Simulation summary

a mean-field microkinetic model on r2SCAN+rVV10//rev-vdW-DF2 (worse than guessing on published processes) gives plasma-free ALD of Cu onto Cu(111) from [Cu{MeC(NMe)2}]2 and HCOOH, dosed in that order (doses: 10 Pa for 2 s then 100 Pa for 10 s, with 5 s purges, Me-amd: N,N'-dimethylacetamidinate) (remark: this model missed its lab check; the precursor already loosens a ligand as it lands; the model has no sink for the precursor's carbon, so any that stays limits growth; unlimited, CVD-like growth from an endless supply of gas) a net Cu deposition per ALD cycle at 100 °C of 5.5 atoms/nm², a net Cu deposition per ALD cycle at 200 °C of 540 atoms/nm² and a net Cu deposition per ALD cycle at 300 °C of 40000 atoms/nm².